DFT results

Crystal & Space group & Case & Method & Remark & Average DOS within approximately ±0.2 eV of the Fermi level [states/eV per atom] \\
\hline
alpha-SiZr & Pnma, #62 & (010) slab, 5.7 Å film & PBEsol & - & 0.430 \\
B₂FeNi & Pmc2₁, #26 & - & r2SCAN & doubtful & 0.164 \\
Al₅Mo & P6₃22, #182 & (10-10) slab, 12.7 Å film & optB88-vdW & - & 0.333 \\
Ti2VC2N & I4mm & (110) surface, 8.4 Å film & revPBE & - & 0.346 \\